Computed values

Calculations on Mn2NiZn in P4/mmm with PBEsol yield a magnetic moment per atom of 1.79 μB/atom.